Computed values

| Crystal | Space group | Method | Remark | ΔEf [eV per atom] |
|---|---|---|---|---|
| Ta3VRh2 | #42 | DFT (r2SCAN) | - | -0.24 |
| CrCu2Pd | #225 | RPA@PBEsol | not the ground state; doubtful: it includes the strain energy of another functional's geometry | 0.09 |
| Fe2S3 | #12 | DFT (PBEsol) | - | -0.39 |
| SrFeHgGa2 | #123 | DFT (PBEsol) | not the ground state; doubtful | -0.27 |
| La2SbTe | Cmme | PET-MAD-S 1.6 (machine-learned potential) | - | -1.74 |
| BaSc2B2O7 | #63 | DFT (PBEsol) | - | -3.06 |
| Sr2Mg2SiGe | P21/m | LAK | doubtful: it includes the strain energy of another functional's geometry | -0.47 |
| Mg4ZnCdS6 | #5 | DFT (PBEsol) | - | -1.16 |
| MgNi2Al | #123 | RPA@r2SCAN | - | -0.40 |
| Li2MgCdBi2 | P-4m2 | hybrid DFT (HSE06) | - | -0.44 |
| CuMoF6 | #194 | TM | doubtful: it includes the strain energy of another functional's geometry | -1.83 |
| RbBiS2 | R3m | hybrid DFT (HSE06) | - | -0.78 |